When W$_{2}$CuLaO$_{8}$ (P$\bar{1}$, no. 2) is calculated with DFT-r2SCAN, the bulk over shear modulus is 2.46, the longitudinal sound speed is 4.53 km/s, the transverse sound speed is 2.33 km/s, the mean sound speed is 2.60 km/s, the Debye temperature is 325 K and the minimum lattice thermal conductivity is 0.90 W/(m K).